Simulation summary

Ti₂CaO₅ (space group Pmmn) / BEEF-vdW / cell volume per atom 13.6 Å3/atom
brownmillerite Sr2In2O5 (space group Ima2), -0.8% uniaxial strain along [100] / SG4 / computed min. direct gap 1.023 eV
Sn₂Co (space group I4/mcm), -3% uniaxial deformation along [110] / hybrid DFT (HSE06) / lowest ω_opt(Γ) (< 0 if imaginary) 99.63 cm^-1
ScBaTe₂F (space group P4/mmm) / DFT (r2SCAN) (remark: doubtful) / Tr(κ_L)/3 at 300 K 4.686 W/m-K / κ_ph(300 K) perpendicular to the c axis 3.459 W/m-K / mean phonon thermal conductivity κ_ph at 300 K, excluding phonon-isotope scattering 4.741 W/m-K
TiNbC (space group Cm) / DFT (r2SCAN) / mass density 6.240 g/cm^3 / average nearest-neighbor distance 2.147 Å / length of lattice vector a 5.380 Å / unit cell dimension b 9.191 Å / lattice parameter c 4.937 Å / angle β between the conventional lattice vectors a and c 92.31 degrees
ordered Ca₂SeBr₀.₅Cl₁.₅ (space group Cm) / DFT-PBEsol (remark: doubtful) / electron band mass 0.65 m_e
CaLiAuAl (space group Cmc21) / r2SCAN+SOC / density of electronic states g(E) within roughly 0.2 eV on either side of the Fermi level 0.410 states/eV per atom
ordered Mg₀.₅Hg₀.₅Se (space group R3̄m) / hybrid DFT (HSE06) / computed bandgap energy 1.73 eV
Cu4BP (space group P4/mmm), on the lattice of Ni4BP / HSEsol / density of electronic states g(E) within roughly 0.2 eV on either side of the Fermi level 0.302 states/eV per atom
MgV2O2F8 (space group C2/m) / rVV10 / formation enthalpy -3.01 eV per atom
PbSnSeS (space group Pmm2), +3% biaxial strain in the (100) plane / DFT (LDA) / E_strain 13.15 meV atom⁻¹ / half-trace of the in-plane stress tensor (compression negative) 2.656 GPa
ordered Mg₀.₅Zn₀.₅S (space group R3m), (0001) biaxial strain, ε = -1.5% / DFT-PBEsol / E_strain 4.180 meV atom⁻¹ / half-trace of the in-plane stress tensor (compression negative) -1.942 GPa
TaNS (space group C2/m) / hybrid DFT (HSE06) / computed bandgap energy 1.95 eV
AuHf₄C₂S (space group P6̄m2) / MACE-MPA-0 (machine-learned potential) / cell volume per atom 15.8 Å3/atom
Sn₂S₃ (space group R3̄m) / DFT (LDA) / density of electronic states g(E) within roughly 0.2 eV on either side of the Fermi level 0.292 states/eV per atom
SnZnCo₂ (space group Fm3̄m), (110) biaxial strain, ε = +1.6% / DFT (r2SCAN) (remark: without LO-TO splitting) / top zone-centre optical mode 231 cm^-1
Ni5Li (space group P4/mmm) / HSEsol / density of electronic states g(E) within roughly 0.2 eV on either side of the Fermi level 0.403 states/eV per atom / DOS spin polarization near E_F -46.50 % / largest atomic spin magnetic moment 0.993 μ_B
Ag₂KPTe₄ (space group I4̄2m) / PBEsol+D3(BJ) (remark: doubtful: it relaxed to a cell whose proportions differ from the given one's by over 8%) / formation enthalpy -0.08 eV per atom
BiAg₂NaBrCl₅ (space group P1) / DFT-PBEsol / bulk modulus K 29 GPa
Fe₂Pt (space group Fm3̄m) / DFT-PBEsol / lowest ω_opt(Γ) (< 0 if imaginary) 158.6 cm^-1
Al5P2AsSb2 (space group R3m), -1% biaxial strain in the (0001) plane / hybrid DFT (HSE06) / cell volume per atom 23.9 Å3/atom
Cd2PCl2 (space group C2/m) / MACE-MPA-0 (machine-learned potential) (remark: doubtful: it relaxed to a cell whose proportions differ from the given one's by over 8%) / formation enthalpy -0.77 eV per atom
AgBa₂As (space group R3m) / AK13 / computed min. direct gap 1.823 eV
ordered Ga₀.₂Al₀.₈N (space group I4/m), +0.5% uniaxial deformation along [001] / DFT-PBEsol / lowest ω_opt(Γ) (< 0 if imaginary) 238.7 cm^-1 / Tr(κ_L)/3 at 300 K 27.14 W/m-K / κ_ph(300 K) perpendicular to the c axis 27.66 W/m-K / κ_ph ∥ c at 300 K 26.11 W/m-K / mean phonon thermal conductivity κ_ph at 300 K, excluding phonon-isotope scattering 27.30 W/m-K